| Formula | Space group | Functional | Result |
|---|---|---|---|
| tetragonal La2Ni5C3 | P4/mbm | DFT-r2SCAN | Re ε_r at 633 nm wavelength 0.32; Im(ε) at 633 nm 13 |
| hexagonal Cs6WP4 | P6_3mc | r2SCAN+rVV10 | mean atomic volume 38.7 A^3/atom |